DFT results

* otherwise H-covered Si(001) with a (2×1) reconstruction, reaction SiH3Cl(g) → SiH3* + Cl* (dissociative adsorption) at neighbouring atoms of two dimers in one row (bare Si and bare Si), in-plane supercell area 2.36 nm²: transition-state theory on RPBE//r2SCAN+rVV10 (remark: r2SCAN+rVV10 missed its lab check on barriers) base-10 logarithm of the per-site rate (s⁻¹, per free site) of barrier crossing from the gas at 1 Torr and 400 °C -1.7, base-10 logarithm of the per-site rate (s⁻¹, per free site) of barrier crossing from the gas at 1 Torr and 600 °C -0.7, base-10 logarithm of the per-site rate (s⁻¹, per free site) of barrier crossing from the gas at 1 Torr and 800 °C -0.1, base-10 logarithm of the per-site rate (s⁻¹, per free site) of barrier crossing from the gas at 1 Torr and 1000 °C 0.3
* low-cristobalite SiO2(101) surface with 4.9 F per 100 Å², etch step (*O)SiF3 + HF(g) → *OH + SiF4(g) (HF breaking the last Si-O back bond; once the site has reacted with 2 HF), A_cell = 1.63 nm²: transition-state theory on RPBE//r2SCAN+rVV10 (remark: r2SCAN+rVV10 missed its lab check on barriers) log10 reaction rate (s⁻¹ per free site, from gas, 1 Torr, 25 °C) -20.9, log10 reaction rate (s⁻¹ per free site, from gas, 1 Torr, 250 °C) -11.0, log10 reaction rate (s⁻¹ per free site, from gas, 1 Torr, 600 °C) -5.7
* unpassivated Ge(111)-2×2 surface with germanium adatoms, reaction PH3(g) → PH2* + H* (dissociative adsorption; PH2 goes to the Ge rest atom and H to the Ge adatom) at an adatom and the nearest rest atom (bare Ge and bare Ge), in-plane supercell area 1.66 nm²: transition-state theory on r2SCAN+rVV10 (remark: this method missed its lab check on barriers) base-10 logarithm of the per-site rate (s⁻¹, per free site) of barrier crossing from the gas at 1 Torr and 300 °C 1.7, base-10 logarithm of the per-site rate (s⁻¹, per free site) of barrier crossing from the gas at 1 Torr and 400 °C 1.8, base-10 logarithm of the per-site rate (s⁻¹, per free site) of barrier crossing from the gas at 1 Torr and 500 °C 1.9, lg(k/s⁻¹), adsorbed state → TS, at 300 °C 10.5
* clean silicon (001) surface with a 2×1 reconstruction, reaction NH3(g) → NH2* + H* (dissociative adsorption) at the two atoms of one dimer (bare Ge and bare Ge), in-plane supercell area 2.36 nm²: transition-state theory on rev-vdW-DF2//r2SCAN+rVV10 (remark: r2SCAN+rVV10 missed its lab check on barriers) base-10 logarithm of the per-site rate (s⁻¹, per free site) of barrier crossing from the gas at 1 Torr and 400 °C 0.5, base-10 logarithm of the per-site rate (s⁻¹, per free site) of barrier crossing from the gas at 1 Torr and 600 °C 1.0, base-10 logarithm of the per-site rate (s⁻¹, per free site) of barrier crossing from the gas at 1 Torr and 800 °C 1.3, base-10 logarithm of the per-site rate (s⁻¹, per free site) of barrier crossing from the gas at 1 Torr and 1000 °C 1.5
* amorphous Si3N4 surface terminated with 4.3 NH2 and 4.3 NH per nm², etch step (*N)2SiF2 + HF(g) → (*N)SiF3 + *NH (HF breaking the Si-N back bond; once the site has reacted with 1 HF), Si center, neighbors before reaction F (1.59 Å), F (1.61 Å), N (1.73 Å) and N (1.75 Å), scission of the 1.73 Å bond, 1.16 nm² cell: transition-state theory on r2SCAN+rVV10 (remark: this method missed its lab check on barriers; its edge-sharing tetrahedra may be unusually reactive; one patch of a glass that a learned potential made; one site of one small amorphous model; the surface is metastable, as it has a lower form) log10 reaction rate (s⁻¹ per free site, from gas, 1 Torr, 25 °C) -10.3, log10 reaction rate (s⁻¹ per free site, from gas, 1 Torr, 250 °C) -4.8, log10 reaction rate (s⁻¹ per free site, from gas, 1 Torr, 600 °C) -1.9, log₁₀[k(25 °C)/s⁻¹] for reaction from the adsorbed complex -7.9, log₁₀[k(250 °C)/s⁻¹] for reaction from the adsorbed complex 0.8, log₁₀[k(600 °C)/s⁻¹] for reaction from the adsorbed complex 5.4